Simulation summary

Formula; Symmetry; Method; Volume [Å³ per atom]
orthorhombic Ca4BiAsO; Cmcm; r²SCAN; 25